Computed values

When O-doped SiGe (F-43m, 3.7×10²⁰ cm⁻³, 1.56% of Ge sites substituted) (ordered alloy, periodic array of neutral dopants, at the undoped r2SCAN lattice, site symmetry mm2, no spin-orbit coupling) is calculated with DFT-r2SCAN (remark: not checked against measurements), the theoretical ⟨E⟩ − Ev of the impurity band in the bandgap is 0.47 eV, the theoretical energy of the in-gap impurity band bottom with respect to the valence band edge is 0.27 eV, the theoretical upper edge of the in-gap impurity band relative to the VBM is 0.70 eV, the filling factor of the impurity band within the energy gap is 0.0 %, the projection of the in-gap impurity band onto the O atom is 1 % and the contribution of the atoms neighboring O to the in-gap impurity band is 39 %.
When the gas-phase dissociative ionization e⁻ + GeH(NMe2)2 → GeH(NMe2) + NMe2⁺ (rearranged) + 2 e⁻ is calculated with ωB97M-V//ωB97X-D3(BJ) (remark: not checked against measurements), the thermodynamic energy threshold E_thr at 0 K is 6.96 eV.
When the reaction Hf(CH3O)(MeCp)2(CH2)* → Hf(CH3O)(MeCp)2* + CH2* on Si-terminated HfSi(210) (axes b < c < a) is calculated with rev-vdW-DF2 (remark: this method puts whole depositions too far uphill), the ΔE_rxn (species adsorbed separately) is -0.08 eV.
When an O vacancy near the interface of amorphous HfO2 on amorphous SiO2 (0.8 Å into the amorphous SiO2 from interface 1) is calculated with DFT-r2SCAN (remark: one site in one model; one charge is only metastable; the same calculation in HSE06 missed its lab check), the thermodynamic transition level ε(0/-1) relative to the valence band maximum of amorphous HfO₂ is 5.97 eV.